crystal	case	theory	remark	result
hydroxylated α-Al2O3(0001), with 15.3 bridging OH per nm²	band of the antisymmetric Mo-Cl stretch of Cl bonded to Mo (2 modes per cell) at the reacting site before the step O-MoCl4* + H2O → O-MoCl3(OH)* + HCl (earlier: MoCl5 binds at O-H and loses Cl as HCl), 1.4 nm² cell	r2SCAN+rVV10	-	avg. bond length (stretching bonds) 2.329 Å; longitudinal Cartesian force constant between the bonded atoms 10.0 eV/Å²
oxygen-deficient ferroelectric o-phase Hf0.5Zr0.5O2 (Pca2_1), uncompensated, O-site vacancy fraction 1.56%	clamped to the polar phase's (001) plane at +2% biaxial strain, in its own lowest orientation, one quasi-random Hf16Zr16O63 cell	DFT-r2SCAN	not checked against measurements	short lattice constant of the pseudocubic cell 4.993 Å; intermediate axis length of the pseudocubic unit cell 5.153 Å; longest pseudocubic lattice constant 5.369 Å
gaseous CoBr(CO)2	name: bromodicarbonylcobalt	G0W0@ωB97X-D3(BJ)//ωB97X-D3(BJ)	not checked against measurements	E_B of occupied level 13 (numbered from the HOMO, degenerate levels grouped) 15.8 eV; E_B of occupied level 14 (numbered from the HOMO, degenerate levels grouped) 16.2 eV; E_B of occupied level 15 (numbered from the HOMO, degenerate levels grouped) 17.2 eV; E_B of occupied level 16 (numbered from the HOMO, degenerate levels grouped) 17.3 eV; E_B of occupied level 17 (numbered from the HOMO, degenerate levels grouped) 20.2 eV; E_B of occupied level 18 (numbered from the HOMO, degenerate levels grouped) 22.5 eV
Ge(100)-(2×1), with one Cl on each dimer atom	one impact of a neutral 25 eV Ar atom, incident along the normal, on a line that passes 0.71 Å from Ge 2.6 Å below the top and 1.29 Å from Ge 4.0 Å below the top, slab at 0 K	r2SCAN molecular dynamics	one trajectory, not a mean	maximum depth d_max of Ar below the topmost host atom (negative above it) 1.19 Å; shortest distance reached between the projectile and any chlorine atom 2.46 Å; shortest distance reached between the projectile and any germanium atom 1.58 Å; maximum Ge recoil energy in the slab 11.70 eV; maximum Cl recoil energy in the slab 0.42 eV
gas-phase ion-pair formation e⁻ + Co(EtCp)(OH) → Co(EtCp)⁺ + OH⁻ + e⁻	-	B2GP-PLYP-D3(BJ)//ωB97X-D3(BJ)	not checked against measurements	thermochemical threshold E_th(0 K) 9.05 eV
B20 ruthenium monosilicide	gold interstitial	DFT-r2SCAN	-	Bader charge of the Au atom in charge state +1 -1.70 e; Bader charge of the Au atom in charge state 0 -1.82 e; Bader charge of the Au atom in charge state -1 -1.75 e
bare (001) surface of monoclinic ZrO2	etch step HCl(g) → Cl (on 2 Zr) + H (on 1 O), with the surface's O-Zr formed (HCl splitting its H-Cl bond, starting over Zr and O), 1.07 nm² cell	rev-vdW-DF2//r2SCAN+rVV10	not checked against measurements; the surface is metastable, as it has a lower form	relative energy of the product (separated reactants = 0) -1.44 eV
adsorbed CO on CoAl(110) (mixed Al/Co termination, AlCl precoverage 6.6 nm⁻²)	0.91 nm² cell	optB88-vdW//rev-vdW-DF2	the same calculation in rev-vdW-DF2 missed its lab check on clean surfaces	E_ads (negative if bound) -2.14 eV; ΔΔE_ads vs. clean surface (positive = weaker binding) 0.09 eV
zircon (ZrSiO4)	gallium interstitial, in the lowest form on its migration path	DFT-PBEsol	not checked against measurements	lowest principal elastic dipole moment at charge +3 and E_F = E_v (positive sign: defect expands the lattice) 10.9 eV; intermediate principal component of the defect elastic dipole in charge state +3, Fermi energy at the valence-band maximum, positive for a defect that expands the host 12.8 eV; largest principal value of the elastic dipole tensor in charge state +3 with the Fermi level at the VBM (positive for lattice expansion) 20.0 eV
RhF6 on O-precovered Rh(111) (9.9 O/nm²)	1.01 nm² cell	optB88-vdW//rev-vdW-DF2	the same calculation in rev-vdW-DF2 missed its lab check on clean surfaces; the layer rearranges into a higher form than its reference, and a lower one may exist; the search may have missed a lower arrangement of the layer	E_ads (negative if bound) -2.65 eV; ΔΔE_ads vs. clean surface (positive = weaker binding) 1.66 eV
(111)-oriented BaF2 surface	reaction Ba* + F* + HCOOH(g) → Ba(HCOO)* + HF(g) at a top Ba atom (originally bonded to 7 F), 1.48 nm² cell	HSE06-D3(BJ)//r2SCAN+rVV10	not checked against measurements	ΔE of ligand uptake 0.17 eV
diffusion of the pair of substitutional Ti and a vacancy on Al sites along the coincidence interface of Al3Sc(111) with Ta-terminated WC-type TaN(0001)	matched at 1:4 surface cells, rotated by 0°, TaN strained by -1.6% and -1.6%	DFT-PBEsol	the same calculation in r2SCAN missed its lab check; an idealized interface; not relaxed in its magnetic state	migration energy barrier in the [10-1] direction 1.70 eV; migration energy barrier in the [-12-1] direction 1.70 eV; migration barrier along the easiest direction, referenced to bulk 0.60 eV; migration barrier in the easiest direction minus the bulk's, plus the segregation energy 0.72 eV